Computed values

- RaY2Se4 [Pnma]: r2SCAN ρ 5.71 g/cm3, energy relative to the most stable decomposition products -65 meV atom⁻¹, cohesive energy per atom 5.11 eV per atom
- monoclinic RbAgHfTe2S [P21/m, No. 11]: r2SCAN ρ 6.21 g/cm3, energy relative to the most stable decomposition products -1 meV atom⁻¹, cohesive energy per atom 4.04 eV per atom
- rhombohedral SrTa2As2O9 [R-3m, No. 166]: r2SCAN ρ 5.86 g/cm3, energy relative to the most stable decomposition products 58 meV atom⁻¹, cohesive energy per atom 6.01 eV per atom
- monoclinic copper oxide (Cu19O10) [P2/m, No. 10]: r2SCAN+U+rVV10 ρ 6.23 g/cm3
- rhombohedral barium lutetium iridium oxide (Ba3Lu3IrO9) [R3, No. 146]: r2SCAN ρ 8.63 g/cm3, cohesive energy per atom 6.27 eV per atom
- triclinic K15NaZn8Ge8O31(O2) [P1, No. 1]: r2SCAN ρ 3.81 g/cm3, energy relative to the most stable decomposition products 18 meV atom⁻¹, cohesive energy per atom 4.15 eV per atom
- hexagonal intermetallic Ba3La5Ga12 [P-6m2, No. 187]: r2SCAN+rVV10 ρ 5.76 g/cm3, energy relative to the most stable decomposition products 14 meV atom⁻¹, cohesive energy per atom 3.92 eV per atom, electronic DOS g(EF) 0.55 per eV per atom
- tetragonal neodymium nickel germanide (NdNiGe) [I41md, No. 109]: PBEsol ρ 7.80 g/cm3, electronic DOS g(EF) 0.77 per eV per atom
- tetragonal CsKNaBP2 [P4/nmm, No. 129]: r2SCAN ρ 2.42 g/cm3, energy relative to the most stable decomposition products 32 meV atom⁻¹, cohesive energy per atom 3.11 eV per atom
- tetragonal barium actinium telluride (BaAc2Te4) [I-42d, No. 122]: r2SCAN+rVV10 ρ 7.13 g/cm3, energy relative to the most stable decomposition products -32 meV atom⁻¹, cohesive energy per atom 4.83 eV per atom
- cubic intermetallic Sr2Sn [Fm-3m, No. 225]: r2SCAN ρ 3.80 g/cm3, cohesive energy per atom 3.02 eV per atom; vs experimental value: Sr2Sn (NiSiTi type, Pnma): density = 4.29 g/cm³ (X-ray diffraction)
- tetragonal intermetallic Hf3Os2Tl [P4/mmm, No. 123]: r2SCAN ρ 16.22 g/cm3, cohesive energy per atom 6.70 eV per atom, electronic DOS g(EF) 0.45 per eV per atom
- rhombohedral intermetallic Pr4Ni25 [R-3m, No. 166]: r2SCAN ρ 8.82 g/cm3, energy relative to the most stable decomposition products 40 meV atom⁻¹, electronic DOS g(EF) 0.84 per eV per atom
- tetragonal potassium gallium germanide (KGa3Ge) [I4mm, No. 107]: r2SCAN+rVV10 ρ 5.00 g/cm3, cohesive energy per atom 3.01 eV per atom, electronic DOS g(EF) 0.193 per eV per atom
- tetragonal manganese disilicide [I4/mmm, No. 139]: PBEsol ρ 5.35 g/cm3, energy relative to the most stable decomposition products 72 meV atom⁻¹, electronic DOS g(EF) 0.20 per eV per atom; vs experimental value: MnSi2 (phase not stated): density = 5.24 g/cm³ (286 K)
- monoclinic radium nitrate [P21/m, No. 11], no spin: r2SCAN+rVV10 ρ 4.19 g/cm3, cohesive energy per atom 4.33 eV per atom